Compound & Space group & Case & Method & Remark & Result \\
\hline
C14 Laves phase Fe₂Nb & P6₃/mmc & (0001) in-plane biaxial strain of -3% & TPSS & doubtful & density of states N(E) averaged over approximately E_F ± 0.4 eV 1.136 states/eV per atom; electron spin polarization in an energy window around E_F 9.74 %; highest spin magnetic moment among all atomic sites 1.211 Bohr magnetons \\
TiO2 & - & sheet & PBE & - & conduction band minimum below the vacuum level 5.43 eV \\
Mg₂O₇Zn₅ & Cm & (001) in-plane biaxial strain of +2.4% & PBEsol & - & lattice parameter along the a axis 14.30 Å; cell length b 3.316 Å; cell parameter along the c axis 7.791 Å; ρ 4.753 g cm⁻³; average nearest-neighbor distance ⟨d_NN⟩ 1.984 Å; shortest center-to-vertex distance in the O coordination polyhedron 1.976 Å \\
Hf2Ta5N7 & C2/m & on the lattice of Hf2Ru5N7 & PBE & - & average nearest-neighbor distance ⟨d_NN⟩ 2.156 Å; mean Ta-site bond distance (CN = 6) 2.177 Å \\
Nb₂Ta₃ & I4/mmm & - & r2SCAN & - & atomic volume 18.0 Å3/atom \\
HfN₄TiZr₂ & Pmm2 & -1% [100] uniaxial strain & PBE & - & atomic volume 11.4 Å3/atom \\
AsTe & Fm-3m & +1.6% uniaxial strain along [111] & CHGNet 0.3.0 (machine-learned potential) & - & atomic volume 26.1 Å3/atom \\
SrCaRu2O6 & Amm2 & - & SevenNet-0 (machine-learned potential) & - & atomic volume 12.0 Å3/atom \\